Computed values

Hf2In2N [No. 166], at 12 GPa
functional: r2SCAN+SOC
density of electronic states g(E) within roughly 0.2 eV on either side of the Fermi level: 0.337 states/eV per atom